Calculated properties

Task: estimate the PBEsol result for HfVCrN<sub>3</sub> (P3m1, trigonal).
Answer: B<sub>0</sub> 273 GPa

Task: estimate the SevenNet-l3i5 (machine-learned potential) result for Zn<sub>7</sub>Se<sub>6</sub>Te (R3m, rhombohedral).
Answer: V/N 24 Å3/atom

Q: What does r²SCAN+rVV10 give for Ag<sub>2</sub>BiNaCl<sub>6</sub> (R3, rhombohedral) (P = 6 GPa)?
A: The electron band mass is 1.02 m₀.

Q: What does rev-vdW-DF2 give for SrPbPBr (R3m, rhombohedral)?
A: The direction-averaged hole mass m<sub>h</sub> (harmonic mean) is 0.733 m₀.

Task: estimate the PET-OMat-S (machine-learned potential) result for NiCuRu<sub>4</sub> (P3m1, trigonal).
Answer: G<sub>H</sub> 116.7 GPa, Hill-averaged Young's modulus 301.0 GPa, second-order elastic constant C<sub>11</sub> 434.0 GPa, second-order elastic constant C<sub>12</sub> 157.2 GPa, second-order elastic constant C<sub>13</sub> 142.1 GPa and second-order elastic constant C<sub>33</sub> 399.4 GPa

Q: What does HSE03 give for ScTiFe2C (P4/mmm) (on the lattice of ScMnFe2C)?
A: The calculated band gap E<sub>g</sub> is 0.0 eV.

Q: What does PBEsol give for Y<sub>2</sub>C electride (R-3m, rhombohedral) (ε<sub>biax</sub> = +1.5% in the (10-10) plane)?
A: The calculated band gap E<sub>g</sub> is 0.0 eV.
When unstrained Y2C (R-3m) is measured, the band gap is 0 eV (metallic, no gap).

Q: What does PBEsol give for TlGdS<sub>2</sub> (R-3m, rhombohedral)?
A: The B<sub>0</sub> is 50 GPa.